Y2MgGa2 (space group P4/mbm)
functional: r2SCAN
elastic constant (C11): 113 GPa
elastic constant (C12): 30.1 GPa
elastic constant (C13): 54.8 GPa
elastic constant (C33): 98.4 GPa
elastic constant (C44): 67.2 GPa
elastic constant (C66): 54.0 GPa

URbGeO<sub>5</sub> (space group C2/c)
functional: r2SCAN+U
mean electron mass: 3.40 electron masses

BiCa<sub>2</sub>Ba<sub>2</sub>PO (space group I4mm)
functional: r2SCAN shifted to the HSE06 gap with spin–orbit coupling
calculated onset above band gap: 0.01 eV
onset of direct absorption at 10 per μm: 2.21 eV
direct absorption at 589 nm: 6.9 per μm
efficiency of an ideal solar cell 0.5 μm thick by direct absorption: 10.2 %

Sc-Rh-In compound Sc<sub>3</sub>Rh<sub>2</sub>In<sub>4</sub> (space group P-6)
functional: r2SCAN
resistivity times mean free path along worst axis: 50.8 ×10⁻¹⁶ Ω m²